Simulation summary

Calculations on AgHg2InS2Se2 (Cm) with HSE06 hybrid DFT yield a calculated Eg of 0.36 eV. With SevenNet-0 (machine-learned potential), we obtain for CdHgTe4Zn2 (R3m) a lowest zone-centre optic mode frequency (negative when imaginary) of 20.81 1/cm. With rigid-ion Morse (force field), we obtain for GeO6Ti2 (P-31m) a C44 of 131.2 GPa, a VRH Poisson's ratio of 0.277, a longitudinal sound velocity vl (polycrystalline) of 9.135 km s⁻¹, a transverse acoustic velocity vT in polycrystalline form of 5.077 km s⁻¹ and a Debye temperature derived from elastic moduli of 781.1 K. With DFT (PBEsol), we obtain for Mg3BN3 (magnesium boron nitride) (P4/mmm) (-1% biaxial strain in the (001) plane) (remark: without LO-TO splitting) a highest optical phonon frequency at Γ of 1751 1/cm. Calculations on Ge3Se12SiSn4 (P1) with HSE06 hybrid DFT yield a calculated Eg of 1.56 eV. With PET-OMat-S (machine-learned potential), we obtain for IrRhCu2 (P4mm) a C44 of 116.2 GPa, a VRH Poisson's ratio of 0.294, a longitudinal sound velocity vl (polycrystalline) of 4.894 km s⁻¹, a transverse acoustic velocity vT in polycrystalline form of 2.645 km s⁻¹ and a Debye temperature derived from elastic moduli of 371.8 K. With r2SCAN meta-GGA, we obtain for cubic indium germanate a calculated Eg of 2.07 eV. In experiments on In2Ge2O7 (C2/m), the band gap is 4.43 eV. Calculations on AlCdIr4Si2Sr4 (I4mm) with PET-OMat-S (machine-learned potential) yield a bulk elastic modulus of 42 GPa. With PET-OMat-S+D3(BJ) (machine-learned potential), we obtain for PSbSiZn (I2_12_12_1) an enthalpy of formation of -0.04 eV atom⁻¹. Calculations on MgCd2HgTe4 (P-42m) with HISS yield a calculated Eg of 1.79 eV. With TM, we obtain for CGe3 (P3m1) an enthalpy of formation of 0.53 eV atom⁻¹. With rVV10+SOC, we obtain for Nb3S5Se (P3m1) a calculated Eg of 0.00 eV. With r2SCAN meta-GGA, we obtain for primitive-mixed CuAu CZTS (-3.6% biaxial strain in the (001) plane) a lowest zone-centre optic mode frequency (negative when imaginary) of 67.00 1/cm. With r2SCAN meta-GGA, we obtain for LuN3W (R3c) an atomic volume of 12.1 Å3/atom. Calculations on ScGaAl2N4 (P3m1) with DFT (PBEsol) yield an enthalpy of formation of -1.25 eV atom⁻¹. Calculations on Ti6N (Cmmm) with HSE12 yield a Debye temperature derived from elastic moduli of 634.0 K. With DFT (PBEsol), we obtain for AsGa6P2Sb3 (P3m1) (+3.6% uniaxial strain along [0001], other dimensions held) a strain energy Es of 12.22 meV atom⁻¹ and a uniaxial stress (tension positive) of 4.286 GPa. Calculations on monoclinic yttrium oxide with r2SCAN meta-GGA yield a minimum first-shell distance around Y of 2.186 Å and a longest Y bond length in the first coordination shell of 2.710 Å. Calculations on PtSe2I6 (P-1) (on the lattice of PtSe2Br6) with r2SCANh yield a calculated Eg (direct) of 1.317 eV. With HSE06 hybrid DFT, we obtain for O5PTa (P4/nmm) an enthalpy of formation of -2.68 eV atom⁻¹. Calculations on KRhSe2 (R3m) (+3% biaxial strain in the (0001) plane) with HSE06 hybrid DFT yield an atomic volume of 23.7 Å3/atom. Calculations on ordered GaTe0.5S0.5 (P-3m1) (+4.5% shear strain between [1-100] and [0001]) with evGW0@r2SCAN yield a calculated Eg of 1.83 eV. Calculations on F2NiO2 (P-1) (+2.4% uniaxial strain along [010]) with r2SCAN+rVV10 (remark: doubtful) yield an a of 4.702 Å. Calculations on Mg6NZn2 (Fm-3m) with DFT (PBEsol) yield an enthalpy of formation of -0.22 eV atom⁻¹. With r2SCAN meta-GGA, we obtain for BaO6SnTe (P-6c2) a lowest zone-centre optic mode frequency (negative when imaginary) of 51.05 1/cm, a mean clamped-ion dielectric constant of 3.233, an isotropically averaged refractive index n(λ → ∞) of 1.798 and an optical anisotropy Δn (ne − no) of -0.123. Calculations on ZrSi (F-43m) with DFT (PBEsol) yield a relative energy vs. the Cmcm polymorph of 1512 meV atom⁻¹. With DFT-LDA, we obtain for S3Se3Sn2Zr (P3m1) (-1% biaxial strain in the (0001) plane) a strain energy Es of 2.210 meV atom⁻¹ and an average in-plane stress (tensile positive) of -1.518 GPa. Calculations on Al2Co2Si (P-3m1) (-2% uniaxial strain along [0001]) with r2SCAN+rVV10 yield an atomic volume of 12.4 Å3/atom. With r2SCANh, we obtain for Ca2FP (Pmmn) (+3% biaxial strain in the (001) plane) a calculated Eg (direct) of 2.186 eV, a strain energy Es of 12.51 meV atom⁻¹ and an average in-plane stress (tensile positive) of 2.985 GPa. With r2SCAN meta-GGA, we obtain for Ag2CdGeS4 (I-4) (+1.5% biaxial strain in the (001) plane) a lowest zone-centre optic mode frequency (negative when imaginary) of 25.72 1/cm. With rVV10, we obtain for S10Sn3Ti2 (P-3m1) a lowest zone-centre optic mode frequency (negative when imaginary) of -75.45 1/cm. With r2SCAN meta-GGA, we obtain for As5BGa4 (R3m) an enthalpy of formation of -0.26 eV atom⁻¹.